compound  case  method  remark  result
cubic boron phosphide  H-on-P substitution (H$_{\mathrm{P}}$), charge state +2, H relaxed off-center  DFT-r2SCAN  -  smallest eigenvalue of the on-site force-constant matrix of H 2.3 eV/Å²; on-site force constant of H along the intermediate principal axis 2.3 eV/Å²; on-site force constant of H along the stiffest direction 15.7 eV/Å²
the gas-phase dissociative ionization e⁻ + ScH(OiPr)2 → ScH(OiPr)⁺ + OiPr + 2 e⁻  -  ωB97M-V//ωB97X-D3(BJ)  not checked against measurements  thermodynamic threshold energy at 0 K 11.03 eV
magnesia  B–vacancy complex (B$_{\mathrm{Mg}}$–V$_{\mathrm{O}}$), charge +2, spin 1/2, about Cs symmetry, nucleus: O with 6 Mg at 2.08 to 2.13 Å, 2.08 Å from the atom with the most spin, mean of 2 alike  r2SCAN on HSE06 geometries  in a test radical the isotropic part was over 25% off the all-electron value  Fermi contact hyperfine coupling a$_{iso}$ of ¹⁷O -20.3 MHz; anisotropic ¹⁷O hyperfine coupling constant b (A∥ = a + 2b) -3.73 MHz
a-InGaZnO (In:Ga:Zn = 1:1:2)  Ga atom (bonded to 4 O at 1.80 to 1.88 Å), defect-free, melt-quenched sample 8  r2SCAN with semicore states  such values missed their lab check; a learned potential made the glass  ⁷¹Ga C_Q -12.8 MHz
polar orthorhombic (Pca21) ZrO$_2$ with In on 6.25% of the cation sites and compensating vacancies on 1.56% of the O sites  Zr$_{30}$In$_2$O$_{63}$ SQS (one configuration), (111) film strained biaxially by -2%, collective polarization reversal, o-t-o path  DFT (LDA)  not checked against measurements  activation barrier for ferroelectric switching 21.8 meV per formula unit; energy offset of the reversed-polarization state from the starting state, without dopant migration 6.4 meV per formula unit; half of the polarisation reversal 2P_s along the c-axis 54.0 μC/cm2
gallium(III) arsenide  Pd-on-Ga substitution (Pd$_{\mathrm{Ga}}$), charge 0, spin 3/2, about Td symmetry, nucleus: As with 3 Ga at 2.45 Å and 1 Pd at 2.46 Å, 2.46 Å from the atom with the most spin, mean of 4 alike  DFT-HSE06  the ground state is unsure; the isotropic part lacks core polarization; in a test radical the isotropic part was over 25% off the all-electron value  principal HFCC A(⁷⁵As), smallest in magnitude 47.4 MHz; ⁷⁵As principal hyperfine coupling constant of intermediate magnitude 47.4 MHz; largest-magnitude principal value of the ⁷⁵As hyperfine tensor 131 MHz
sapphire (aluminum oxide)  Nb-on-Al substitution (Nb$_{\mathrm{Al}}$), total spin moment of 2 μB in the 0 charge state and 3 μB in the -1 charge state  DFT-r2SCAN  such energies were too low in their lab check  vertical optical emission energy, conduction band to defect, charge 0 before capture 0.71 eV; vertical photoionisation energy for electron release from charge state -1 2.87 eV; vertical transition energy for radiative hole capture, initial charge state -1 4.28 eV; Franck-Condon photoionization energy for hole release from charge 0 6.44 eV
HCOOH(a) → CHOH(a) + O(a) on Ru(10-15) precovered with 1.2 2,3-dimethylbutadiene/nm²  1.69 nm² cell, dmbd: 2,3-dimethylbutadiene  rev-vdW-DF2  not checked against measurements; an adsorbed state may be short-lived  reaction energy for separately adsorbed reactants and products -0.76 eV